Simulation summary

Compound & System & Method & Remark & Isotropic hyperfine parameter a for ²⁷Al [MHz] & ²⁷Al dipolar hyperfine coupling b (A$_∥$ = a$_{iso}$ + 2b) [MHz] \\
\hline
AlN & Mn$_\text{Al}$ defect, charge +1, spin 3/2, about Cs symmetry, nucleus: Al with 4 N at 1.87 to 1.89 Å, 3.16 Å from the atom with the most spin, mean of 2 alike & r2SCAN on HSE06 geometries & the isotropic part lacks core polarization & 6.73 & 0.83 \\